First-principles data

tetragonal NbPt4 in I4/m was studied in WC, where its D(E) averaged from about 0.2 eV below to about 0.2 eV above EF equals 1.034 states/eV per atom.
rhombohedral Ag4SrSb2 in R-3m (lattice parameters set to Ag4SrAs2 values) was studied in PET-OMat-S (machine-learned potential), where its softest optical mode frequency at q = 0 (negative if unstable) equals 60.52 1/cm.